Simulation summary

rhombohedral In2Al5P3As4 (R3m), point defect Te_P (next to 4 Al), 1-in-9 replacement; r²SCAN; substitution energy: 1.6 eV
tetragonal magnesium acetylide (P42/mnm), point defect Se_Mg, 1-in-16 replacement; r2SCAN+SOC; substitution energy: 5.3 eV
1T-palladium ditelluride, point defect Au_Pd, 1-in-9 replacement; r²SCAN; substitution energy: 0.9 eV
monoclinic scandium(III) selenide (C2/m), point defect I_Se (site 1 of 2), 1-in-18 replacement; PBEsol (remark: doubtful); substitution energy: 0.4 eV
hexagonal Y3CuSiS7 (P63), point defect Sb_S (site 2 of 3), 1-in-14 replacement; r2SCAN+rVV10 (remark: doubtful: it includes the strain energy of another functional's geometry); substitution energy: 4.1 eV
monoclinic Sc2In3GaN6 (Cm), point defect As_N (site 6 of 6), 1-in-24 replacement; PBEsol; substitution energy: 3.8 eV
AlB2-type scandium diboride (P6/mmm), point defect Ca_Sc, 1-in-8 replacement; HSE06 (remark: doubtful: it includes the strain energy of another functional's geometry); substitution energy: 3.1 eV
Ta3B4 (Immm), Nb substituting for Ta (12-fold site), 1 in 15; AM05 (remark: doubtful: it includes the strain energy of another functional's geometry); substitution energy: -0.1 eV
rhombohedral K2InBiCl6 (R3), point defect Ba_K (site 2 of 2), 1-in-8 replacement; r²SCAN; substitution energy: -0.5 eV
D022 VAl3 (I4/mmm), Ga substituting for Al (site 1 of 2), 1 in 27; SevenNet-l3i5 (machine-learned potential); substitution energy: 0.0 eV
rhombohedral LaPdAuIn (R3m), point defect Li_Au, 1-in-8 replacement; r²SCAN; substitution energy: 0.7 eV
cubic PdAl2 (Fm-3m), point defect Ti_Al, 1-in-32 replacement; optB88-vdW (remark: doubtful: it includes the strain energy of another functional's geometry); substitution energy: 0.8 eV
orthorhombic Al6PAs5 (C222), point defect Sn_As (site 1 of 3), 1-in-10 replacement; PBEsol; substitution energy: 2.3 eV
MgIn9Ga2 (P4/mmm), Zn substituting for Ga, 1 in 4; SOGGA (remark: doubtful: it includes the strain energy of another functional's geometry); substitution energy: 0.3 eV
cubic perovskite barium stannate, point defect Mg_Sn, 1-in-8 replacement; MS0 (remark: doubtful: it includes the strain energy of another functional's geometry); substitution energy: 1.7 eV
Sn2AsTe (P-3m1), P substituting for Te (site 2 of 2), 1 in 9; PET-OMAD-S (machine-learned potential); substitution energy: 0.6 eV
Hf2MoFe3 (R-3m), Cr substituting for Mo, 1 in 4; PET-OMat-S (machine-learned potential) (remark: not the ground state); substitution energy: -0.1 eV
cubic Sc2Ni6B (Fm-3m), point defect C_B, 1-in-4 replacement; PET-OMat-S (machine-learned potential); substitution energy: 1.1 eV
tetragonal AuAgIn4 (P4/mmm), point defect Cd_Ag, 1-in-4 replacement; r²SCAN (remark: doubtful); substitution energy: 0.2 eV
trigonal Ca3AuAl3Ge2 (P31m), point defect Tl_Al, 1-in-9 replacement; PET-MAD-S 1.6 (machine-learned potential); substitution energy: 0.7 eV
Ag3PSe4 (Pmn21), Ge substituting for P, 1 in 4; PBEsol; substitution energy: -0.3 eV
trigonal HfTaGaC (P-3m1), point defect Ge_Ga, 1-in-8 replacement; HSE06; substitution energy: 0.0 eV
La2Ir4GaSi3 (C222), Ca substituting for La, 1 in 6; r²SCAN; substitution energy: 0.7 eV
cubic PtAg3 (Pm-3m), point defect Mg_Ag, 1-in-24 replacement; r2SCAN+D3(BJ); substitution energy: -1.5 eV